Crystal, Space group, Case, Method, ∫(ρ↑ − ρ↓) dV over the atom's Voronoi cell [electrons], s-projected spin magnetization within the atom's PAW sphere [electrons], Spin-up minus spin-down p occupation in the atom's PAW sphere [electrons], d-orbital spin population in the atom's PAW sphere [electrons]
monoclinic HfO₂, "P2₁/c, no. 14", "Nᵢ–Sn_Hf complex, charge +2, spin 1/2, about C1 symmetry, nucleus: Hf with 7 O at 2.02 to 2.26 Å and 1 N at 2.94 Å, 2.94 Å from the atom with the most spin", HSE06 hybrid DFT, 0.006, 0.001, 0.001, 0.004